1. Al2 Cr1 in #191: HSE density of states within about 0.2 eV of the Fermi level 0.389 states/eV per atom, mean Fermi velocity 3.088 10⁵ m/s